According to r²SCAN, Ti4TaMn [C2/m, #12] has a calculated band gap of 0.00 eV.
According to r²SCAN+SOC, the point defect P_As (next to 4 Ga) in In2Ga2BAs5 [I-4m2, #119] (sublattice concentration 1/25) has a substitution energy of -0.12 eV.
At the r²SCAN level, the neutral point defect Vac_Sr (site 3 of 3) in Sr7Au3 [P63mc, #186] (supercell of 40 atoms) shows a density of states within about 0.4 eV of the Fermi level of 0.756 states/eV per atom.
According to SevenNet-0 (machine-learned potential), Ti5In4Ga [P4/mmm, #123] has a formation energy of -0.26 eV per atom.
At the r²SCAN level, Si substituting for Se (site 4 of 4) in 4H-NbSe2 [P-6m2] (12.5% Si) shows a density of states within about 0.4 eV of the Fermi level of 0.607 states/eV per atom.
At the HSEsol level, Fe13Si2 (100) [C2/m, #12] (film 11.3 angstroms in thickness) shows a net magnetic moment of 2.39 μB per atom.
At the r²SCAN+rVV10 level, the point defect Al_Pt in LuPtAs [P63/mmc, #194] (sublattice concentration 1/12) shows a density of states within about 0.4 eV of the Fermi level of 0.244 states/eV per atom.
At the LDA level, the point defect As_Si in Sc2SiTe [R-3m, #166] (sublattice concentration 1/7) shows a density of states within about 0.4 eV of the Fermi level of 0.253 states/eV per atom.
At the GGA-PBEsol level, a neutral N interstitial in NbAu2Zn3 [P4/mmm] (24-atom cell) shows a density of states within about 0.4 eV of the Fermi level of 0.401 states/eV per atom.
According to GGA-PBEsol, RbSbO2 (001) [C2/c, #15] (film 9.3 angstroms in thickness) has a surface energy of 0.31 J/m².
According to r²SCAN, Ta2RuCo2Ni3 [Amm2, #38] has a volume of 12.5 Å³ per atom.
According to HSE12s, Sc2Zr2Fe2Si3Ge [Cm, #8] has a density of states within about 0.4 eV of the Fermi level of 0.452 states/eV per atom and an energy of mixing from ScZrFeGe2 and ScZrFeSi2 in the C2/m structure of 18.30 meV/atom.
According to GGA-PBEsol, the (111) surface of Ti3Sb [Pm-3m] (11.8 Å film) has a surface energy of 1.46 J/m².
At the GGA-PBEsol level, a neutral Sb-on-In antisite (site 2 of 3) in In3GaAl4Sb8 [Pm] (32-atom cell, from the pure elements) (remark: doubtful) shows a formation energy of 1.34 eV.
At the r²SCAN level, RaZnPF (100) [P4/nmm, #129] (film 8.3 angstroms in thickness) shows a surface energy of 0.61 J/m².
According to GGA-PBEsol, Ge3SSeTe [Cm, #8] has a volume of 22.3 Å³ per atom.
According to r²SCAN+D3(BJ), a sheet of InSiTe3 [P-31m] (1 layer) has an ionization potential of 5.48 eV.
At the LDA level, PdAuNiSn2 (11-20) [P3m1, #156] (film 4.4 angstroms in thickness) (remark: doubtful: it includes the strain energy of another functional's geometry) shows a surface energy of 1.19 J/m².
At the HSEsol level, GaGe2Bi (110) [I-42d, #122] (film 8.5 angstroms in thickness) (remark: doubtful: it includes the strain energy of another functional's geometry) shows a surface energy of 0.74 J/m².
According to r²SCAN, Ba2RuO2Se2 (010) [C2/m, #12] (film 4.0 angstroms in thickness) has a mean distance to the nearest neighbour of 2.208 Å, a distance between the film's outermost nuclei of 2.245 Å and a shortest distance between two atoms of 1.895 Å.
According to RS-DDH, SrLa2ZrO6 [R3, #146] has a calculated widest gap near the Fermi level of 6.379 eV and a calculated gap between filled and empty levels of 6.379 eV.
At the r²SCAN level, the (110) surface of FePtCu2 [P4mm] (9.5 Å film) (remark: doubtful: it includes the strain energy of another functional's geometry) shows a surface energy of 1.91 J/m².
At the r²SCAN level, Cd4ZnSSe4 [R3m] shows a volume of 26.9 Å³ per atom.
At the r²SCAN level, a neutral Zn vacancy (site 1 of 3) in Mg2Zn3S4Se [Imm2] (30-atom cell) shows a net spin moment of the cell of 2 μB and a largest spin moment on one atom of 0.313 μB.
According to r²SCAN+D3(BJ)-ATM, the point defect Lu_Ba in Ba2RuN2 [I4/mmm, #139] (sublattice concentration 1/10) has a substitution energy of -0.54 eV.
According to r²SCAN, Cu2NiSnO4 [P2/m, #10] has a largest spin moment on one atom of 1.661 μB.
At the r²SCAN level, MgCd5S2Se4 [R3] shows a calculated widest gap near the Fermi level of 1.571 eV and a calculated gap between filled and empty levels of 1.571 eV.
According to r²SCAN, a neutral Sc-on-La antisite in LaScPd6 [P4/mmm] (32-atom cell) has a mean outward shift of the defect site's first shell of neighbours of -0.085 Å and a largest shift of a host atom of 0.103 Å.
According to r²SCAN+D3(BJ), a 2D form of Sn3S4Se2 [R3, #146] (1-layer-thick film) has a hole mass (harmonic mean over directions) of 0.550 m_e.
At the GGA-PBEsol level, the point defect Sn_Sb (6-fold site) in a sheet of Bi2Sb2S3Se3 (sublattice concentration 1/12) shows a net spin moment of the cell of 1 μB and a largest spin moment on one atom of 0.180 μB.
At the TASK level, Ag2ClBr [Fmm2] shows a calculated band gap of 2.88 eV.
At the HLE16 level, a neutral Al vacancy (site 2 of 4) in Al8PAs7 [R3] (64-atom cell) shows a calculated widest gap near the Fermi level of 0.636 eV and a calculated gap between filled and empty levels of 0.000 eV.